Calculated properties

At the a mean-field microkinetic model on rev-vdW-DF2 (worse than guessing on published processes) level, thermal ALD of Mo on Mo(111) from Mo((CH3)3CN)2(N(CH3)2)2, then O3, then H2 (doses: 10 Pa for 2 s then 100 Pa for 10 s then 100 Pa for 10 s, with 5 s purges) (remark: this model missed its lab check; the model has no sink for the precursor's carbon, so any that stays limits growth; saturation is unsure, as dense layers rebuild the surface; no growth of Mo, with solid MoO2 favoured; that may be false, as this functional puts deposition too far uphill) shows a net Mo deposition per ALD cycle at 100 °C of 0.00 atoms/nm², a net Mo deposition per ALD cycle at 200 °C of 0.00 atoms/nm² and a net Mo deposition per ALD cycle at 300 °C of 0.00 atoms/nm².